Computed values

monoclinic HfO2 (space group P21/c), lanthanum at the hafnium position complexed with a hydrogen interstitial, most favourable atomic arrangement for each defect charge; r²SCAN (remark: not checked against measurements); lowest principal elastic dipole moment at charge -2 and E_F = E_v (positive sign: defect expands the lattice): 16.8 eV; middle eigenvalue of the elastic dipole tensor, charge state -2, E_F at the valence band maximum (positive for lattice expansion): 18.9 eV; largest principal value of the elastic dipole tensor in charge state -2 with the Fermi level at the VBM (positive for lattice expansion): 28.1 eV